Computed values

pristine NiAl(110), surface Al atom (bonded to 6 Ni and 4 Al, and to Cl of the adsorbate; 0.1 Å above the adsorbate-free surface's top heavy atom; one of 4 alike) beside intact adsorbed TaCl5, surface coverage 1.08 nm⁻²
functional: RPBE ΔSCF on r²SCAN+rVV10 geometries
remark: its lab check passed, but had no case like this; its calibration, in a metal, may not carry over
Al 2p3/2 binding energy (referenced to the Fermi level, calibrated to one measured line): 72.88 eV

pristine AlN(10-10), surface Al atom (bonded to 3 N, and to Cl of the adsorbate; 0.1 Å below the adsorbate-free surface's top heavy atom) beside reacted BCl3 (split into BCl2 (on Al and N) and Cl (on Al)), surface coverage 1.08 nm⁻²
functional: r²SCAN ΔSCF on r²SCAN+rVV10 geometries
remark: its lab check passed, but had no case like this; its calibration, in a metal, may not carry over; other products may be lower
E_B(Al 2p3/2) (adsorbate-free surface E_vac = 0, calibrated to one experimental line): 79.32 eV